Computed values

We ran r2SCAN+rVV10 on a surface Al atom (bonded to 3 O, and to As of the adsorbate; 0.2 Å above the adsorbate-free surface's top heavy atom) beside intact adsorbed AsH3 on clean (0001) face of Al2O3 in the alpha phase (adsorbate coverage of 0.73 per nm²) and found that its aluminum–oxygen bond length is 1.71 Å and its Al–As(ads) bond length is 2.56 Å.